DFT results

When n-type carriers in Ba3 O11 Te4 (space group P$\bar{1}$) is calculated with r2SCAN + spin-orbit coupling, the largest ratio of power factor to scattering time at room temperature is 4.8 ×10¹⁰ W/(m K² s), the largest ratio of power factor to scattering time at 600 K is 4.7 ×10¹⁰ W/(m K² s) and the largest ratio of power factor to scattering time at 900 K is 4.5 ×10¹⁰ W/(m K² s). We ran r2SCAN + spin-orbit coupling on n-type carriers in Pd5 Si1 Sn1 (space group P4/mmm) (remark: The undoped crystal's own electrons and holes change the coefficient by 10 μV/K or more up to 10²¹ per cm³ at 300 K, up to 10²¹ at 600 K and up to 10²¹ at 900 K, and the second set's often at heavier doping and lower temperature too. Those values, of which some even have their sign reversed, hang on the overlap, and on giving electrons and holes the same relaxation time) and found that its largest ratio of power factor to scattering time at room temperature is 0.033 ×10¹⁰ W/(m K² s), its largest ratio of power factor to scattering time at 600 K is 0.11 ×10¹⁰ W/(m K² s) and its largest ratio of power factor to scattering time at 900 K is 0.38 ×10¹⁰ W/(m K² s). When n-type carriers in Au1 Sb1 Te1 (space group C2/c) is calculated with HSE06 + spin-orbit coupling, the largest ratio of power factor to scattering time at room temperature is 14 ×10¹⁰ W/(m K² s), the largest ratio of power factor to scattering time at 600 K is 41 ×10¹⁰ W/(m K² s) and the largest ratio of power factor to scattering time at 900 K is 67 ×10¹⁰ W/(m K² s). When positive charge carriers (holes) in Cd1 Te2 Zn1 (space group Cm) is calculated with r2SCAN + spin-orbit coupling, the largest ratio of power factor to scattering time at room temperature is 5.6 ×10¹⁰ W/(m K² s), the largest ratio of power factor to scattering time at 600 K is 16 ×10¹⁰ W/(m K² s) and the largest ratio of power factor to scattering time at 900 K is 30 ×10¹⁰ W/(m K² s).